Calculated properties

At the r2SCAN+rVV10 level, S-site As in free-standing 1T-PtS2 single layer (remark: not checked against measurements) shows a neutral-defect formation energy with μ_As from solid As and μ_S from α-S of 1.31 eV.
According to HSE, O on Se's site in free-standing monolayer WSe2 (2H) under 2% biaxial tension (remark: not checked against measurements) has a defect formation energy in the neutral charge state, with chemical potentials set by O2 gas and solid Se of -1.03 eV.
At the HSE level, Sc on Mo's site in free-standing monolayer 2H-MoS2 (remark: a lower bound, as the guest's own compounds aren't counted; not checked against measurements) shows an E_form (neutral, Mo-rich, hcp Sc reservoir) of 0.71 eV and an E_form (neutral, S-rich, hcp Sc reservoir) of -2.21 eV.
According to rev-vdW-DF2, Ti on Mo's site beside a vacancy of Te in free-standing monolayer 2H-MoTe2 (remark: not checked against measurements) has a formation energy when neutral (from hcp Ti, bcc Mo and solid Te) of 1.71 eV.
At the r2SCAN+rVV10 level, Co on W's site beside a vacancy of S in free-standing monolayer 2H-WS2 (remark: not checked against measurements) shows a formation energy when neutral (from hcp Co, bcc W and α-S) of 5.32 eV.
According to rev-vdW-DF2, an adatom of Sn on free-standing monolayer 2H-MoSe2 (remark: not checked against measurements) has a formation energy in the 0 charge state from α-Sn of 2.17 eV.
According to rev-vdW-DF2, I on S's site in free-standing monolayer 1T-SnS2 (remark: a carrier spreads over the cell; not checked against measurements) has a neutral-defect formation energy with μ_I from solid I and μ_S from α-S of 0.60 eV.
At the HSE level, phosphorus adatom on free-standing single-layer phosphorene (remark: not checked against measurements) shows a formation energy when neutral (from black P) of 1.71 eV and a formation energy when neutral (with P from the monolayer itself) of 1.71 eV.
At the HSE level, substrate-free 1L-GaS with one adsorbed Ti atom (remark: not checked against measurements) shows a neutral-defect formation energy with μ_Ti from hcp Ti of 2.09 eV.
According to rev-vdW-DF2, substitutional Mo on the B site (Mo_B) in freestanding monolayer h-BN (remark: depends on the cell's size; not checked against measurements) has a neutral defect formation energy referenced to bcc Mo and α-B of 7.02 eV.
According to r2SCAN+rVV10, an adatom of Ni on free-standing monolayer 1T-SnSe2 (remark: not checked against measurements) has a formation enthalpy of the neutral defect with respect to fcc Ni of 0.34 eV.
At the r2SCAN+rVV10 level, NH_S in free-standing monolayer 1T-HfS2 (remark: a lower bound, as the guest's own compounds aren't counted; not checked against measurements) shows a charge-neutral formation energy, Hf-rich limit, with N2 and H2 molecules as the N and H references of -2.60 eV and a charge-neutral formation energy, S-rich limit, with N2 and H2 molecules as the N and H references of 0.01 eV.